the gas-phase reaction ZnMe2 + H2S → ZnMe(SH) + CH4 was studied in CCSD(T)//PBE0-D3(BJ) (remark: not checked against measurements), where its reaction enthalpy at 298 K equals -107.1 kJ mol⁻¹. Within ωB97X-D3(BJ), gaseous Al(OH)3 (name: trihydroxoaluminium) is found to have a Hirshfeld charge on Al of 0.72 e and a Hirshfeld charge on each OH ligand of -0.24 e. the reaction Pt(CH3)3(Cp)* → Pt(CH3)2(Cp)* + CH3* on Si-terminated PtSi(011) (axes b < a < c) was studied in harmonic transition-state theory on RPBE//rev-vdW-DF2, where its log10 of the reverse rate constant in s⁻¹ at 300 °C, per site at unit coverages equals -10.5 and its log10 γ at 300 °C, γ = reaction probability per gas-surface collision equals -11.4. Within LAK ΔSCF on r2SCAN geometries, an In atom (neighbours O at 2.13, 2.15, 2.18, 2.19 and 2.46 Å; H at 1.86 Å; nearest metal Zn at 3.10 Å; 1.86 Å from the defect) at interstitial H (charge -1; as H on metal; nearest metals In at 1.9 Å, In at 1.9 Å, In at 3.1 Å, Zn at 3.1 Å and Zn at 3.2 Å) in non-crystalline In-Zn oxide of metal composition In:Zn = 1:2 (remark: not checked against measurements; a learned potential made the glass; usually not the lowest form at this charge; without the cell's charged background, about 0.2 eV higher per unit of positive charge) is found to have a ΔE_B(In 3d) with respect to the pristine-film In average of 0.12 eV. The silicon interstitial in zinc-blende GaP (space group F4̄3m, no. 216) (charge +2, no free-carrier scattering, 1e20 defects/cm³) was studied in PBEsol (partly with r2SCAN force constants) + T-matrix and Boltzmann transport (remark: the same calculation in r2SCAN missed its lab check on dopants that give free carriers; the defect's scattering is probably a little low; from a small supercell, whose images affect the defect strongly), where its 300 K lattice thermal conductivity with phonon MFPs boundary-limited to 20 nm equals 5.85 W/(m K), its 300 K lattice thermal conductivity with phonon MFPs boundary-limited to 100 nm equals 12.3 W/(m K) and its 300 K lattice thermal conductivity with phonon MFPs boundary-limited to 1000 nm equals 27.1 W/(m K). Within harmonic transition-state theory on rev-vdW-DF2, detachment of the C(CH₂)CHCHCHCH ring from Rh(cyclo[C(CH₂)CHCHCHCH])* on Rh(111), with both the ring and Rh remaining adsorbed (remark: this method missed its lab check on barriers; the saddle has no imaginary mode on a rigid slab) is found to have a log₁₀ of the forward rate constant k_f (s⁻¹) at 200 °C of 8.7, a log₁₀ of the forward rate constant k_f (s⁻¹) at 300 °C of 9.5, a log₁₀ of the forward rate constant k_f (s⁻¹) at 400 °C of 10.0 and a log10 of the reverse rate constant in s⁻¹ at 300 °C, per site at unit coverages of 9.4. Within DFT-PBEsol, a 6-atom Ta cluster on bare monoclinic HfO2(-111) (lowest form found, unreacted with the surface) (remark: the same calculation in r2SCAN+rVV10 missed its lab check; rests on an intact structure that is metastable against reacting with the surface) is found to have an average adatom–adatom binding energy per atom of the cluster, isolated-adatom reference (positive = attractive) of 2.74 eV, an energy required to detach a single atom from the cluster onto the bare surface as an isolated adatom of 3.17 eV and a ΔE of fission into supported clusters of size 4 and 2 of 4.12 eV. Within DFT-r2SCAN, SnO₂ (P42/mnm) with a substitutional hydrogen concentration of 1.7×10²¹ cm⁻³ (3.12% of the oxygen positions) (periodic array of neutral dopants, at the undoped r2SCAN lattice) (remark: not checked against measurements) is found to have a mean lattice strain Δa/a on cell relaxation of 0.366 %, a c-axis lattice strain upon cell relaxation of 0.505 %, an eigenstrain perpendicular to the c axis of 0.296 %, a solute lattice expansion coefficient (linear strain per solute number density) of 2.12 Å3 and a calculated change in E_g due only to the lattice strain from the dopants of -0.133 eV. Within PBE0-D3(BJ)//ωB97X-D3(BJ), gaseous Ru(cod)(CO)2 (name: dicarbonyl(1,5-cyclooctadiene)ruthenium) (remark: not checked against measurements) is found to have a vertical ionization potential of 7.40 eV, an adiabatic ionisation energy of 6.33 eV, a vertical electron affinity (VEA) of 0.82 eV, an adiabatic electron affinity (AEA) of 1.16 eV and a vertical detachment energy (VDE) of the anion of 1.57 eV. Ge-H scission by OH⁻ (aq., Ge(SiH₃)₂F-H cluster for SiGe) (3 further explicit waters, etchant at 1 mol/L, associative path) was studied in ωB97M-V/C-PCM//B3LYP-D4 (remark: this method missed its lab check; in ωB97M-V/SMD it lies below a neighboring minimum, so is no barrier from that side), where its G_rel of the 1st TS (Ge–O formation with 2-fold H transfer, 25 °C, separated reactants as reference) equals 27.4 kJ mol⁻¹. Within r2SCAN+rVV10//rev-vdW-DF2, the bond scission of adsorbed (CH₃)₃CNH₂ that gives CH₃C(CH₂)(CH₃)NH₂* and H* on molybdenum (110) (remark: not checked against measurements) is found to have an energy of reaction with all species adsorbed separately of -0.65 eV. An In atom (with a share of the trapped electrons; neighbours O at 2.11, 2.16 and 2.19 Å; nearest metal In at 2.77 Å; 4.14 Å from the defect) at interstitial H (charge -1; as a hydroxyl; nearest metals In at 2.4 Å, In at 2.5 Å, In at 2.6 Å, Ga at 2.9 Å and In at 2.9 Å) in amorphous In-Ga oxide (In:Ga = 3:1) was studied in HSE06 on r2SCAN geometries (remark: such values missed their lab check, which had only other elements; a learned potential made the glass; it may ionize in a larger cell; metals trap two of the electrons, and in HSE06 such forms are almost never as stable as charge +1), where its ¹¹⁵In quadrupole coupling C_Q (eQV_zz/h) equals -489 MHz and its EFG asymmetry parameter η equals 0.19.